Calculated properties

crystal, symmetry, system, functional, remark, result
IrCl2(ads) → IrCl(ads) + Cl(ads) on IrAl(110) with mixed Al/Ir termination, -, -, optB88-vdW//rev-vdW-DF2, this method puts whole depositions too far uphill, ΔE of reaction with adsorbates at infinite separation -0.04 eV
Mo, Im-3m, "uniaxial deformation normal to the (110) planes, Poisson effect suppressed", RPBE, not checked against measurements; in r2SCAN an instability sets in before the peak, ideal strength with lateral strains fixed at zero (first peak in true stress) 41.1 GPa; ε_eng at peak tensile stress 27 %
O vacancy near the amorphous Al2O3/amorphous InGa3Zn2O8 interface, -, "0.3 Å into the amorphous InGa3Zn2O8 from interface 1, total charge 0, reaction: the O vacancy + H2 → 2 H on its cations", HISS, one path at one site in one model; not checked against measurements, "initial-state energy relative to the isolated neutral site and gas-phase H2 0.41 eV; E_TS − E(site⁰) − E(H2, gas) 1.95 eV"
"In-Ga-Zn oxide (amorphous, 10:1:1 metal atomic ratio)", -, "O atom (bonded to 3 In and 1 Zn; 3.24 Å from the defect) at interstitial H (charge -1; as H on metal; nearest metals In at 1.8 Å, In at 2.1 Å, Ga at 2.9 Å, In at 3.6 Å and In at 3.7 Å)", r²SCAN, such values missed their lab check; a learned potential made the glass; usually not the lowest form at this charge, ¹⁷O C_Q 2.98 MHz; η_Q 0.20